Simulation summary

Within DD-RSH-CAM with spin-orbit coupling, ZnMg2S3 (space group Cmc21) is found to have a calculated excess of the least direct gap over the band gap by DD-RSH-CAM of 0.00 eV.

Within HSE06, CaFe2I8 (space group P-3m1) is found to have a calculated least direct gap of 2.25 eV and a calculated band gap with spin-orbit coupling of 2.04 eV.

CdTe2 (space group Pa-3) was studied in r²SCAN+rVV10, where its shear modulus equals 18 GPa and its Young's modulus equals 47 GPa.

Ga2Cd4HgSe8 (space group I-4m2) was studied in r²SCAN+rVV10, where its energy of formation equals -0.64 eV per atom.